{"formula": "AgHf2S4", "sg": "Fd-3m", "xc": "r2SCAN", "volume-normalised absorption cross-section of a small spherical particle in water over 400–700 nm [μm²/μm³]": 5.2, "volume-normalised absorption cross-section of a small spherical particle in water over 700–1350 nm [μm²/μm³]": 11}